Simulation summary

RbAu2PS4 (I222, orthorhombic)
functional: PBEsol
conduction-band effective mass: 0.54 m₀

Li2SnPbBr6 (Pm)
functional: r2SCAN
conduction-band effective mass: 0.59 m₀

KLiBe2As2 (P-3m1, trigonal)
functional: PBEsol
conduction-band effective mass: 0.44 m₀

CsLiTe (P-6m2, hexagonal)
functional: LDA
conduction-band effective mass: 0.27 m₀

ZnLuGaSe2STe (P1, triclinic)
functional: optB88-vdW
remark: doubtful
conduction-band effective mass: 0.55 m₀

Na3GaP2O8 (C2/m, monoclinic)
functional: mTASK
conduction-band effective mass: 0.69 m₀

Ga2BiAsO8 (Cmmm, orthorhombic)
functional: r²SCAN+D4
conduction-band effective mass: 0.17 m₀

Mg4AsSe2Cl (I4/mmm, tetragonal)
functional: PBEsol
conduction-band effective mass: 0.32 m₀